Simulation summary

ωB97M-V/SMD//B3LYP-D4 gives the hydrolysis of the Si–N linkage of the SiF₂-NH moiety in a ring-shaped silicon nitride model cluster, SiF₂NH(SiH₂NH)₂, in water with H₃O⁺ acting as the acid (associative attack at 1 molar etchant, with 3 more water molecules included explicitly) (remark: this method missed its lab check) an electronic energy of the sixth transition state relative to the separated reactants (2 H transfers) of -92.0 kJ/mol, an electronic energy of the seventh intermediate relative to the separated reactants (adduct) of -93.2 kJ/mol, an electronic energy of the seventh transition state relative to the separated reactants (Si-N breaks) of -67.7 kJ/mol and an electronic energy of the post-reaction complex with respect to the separated reactants of -144.9 kJ mol⁻¹.